wurtzite GaN in P63mc, S on N's site next to a vacancy of Ga, charge +1, spin 3/2, about C3v symmetry, nucleus: Ga with 4 N at 1.94 to 1.98 Å, 4.95 Å from the atom with the most spin | PBEsol on HSE06 geometries (remark: the ground state is unsure) | quadrupole coupling eQVzz/h of ⁶⁹Ga 7.57 MHz | net spin on the atom (in its Voronoi cell) 0.000 electrons
beta-Ga2O3 in C2/m, Li_Ga–F_O complex, charge +1, spin 1, on the Ga site with 4 O at a mean 1.84 Å and the O site with 3 Ga at a mean 1.91 Å, about Cs symmetry, nucleus: Ga with 6 O at 1.93 to 2.07 Å, 2.01 Å from the atom with the most spin, mean of 2 alike | DD-PBE0 on HSE06 geometries (remark: the sign means little, as η is near 1) | quadrupole coupling eQVzz/h of ⁶⁹Ga 10.6 MHz